Simulation summary

According to HSE06 with spin-orbit coupling, B2AsP [Pna21] has a calculated band gap of 1.78 eV.